Simulation summary

SnCa₄As (P4/mmm, #123) / BEEF-vdW / cell volume per atom: 32.8 Å^3/atom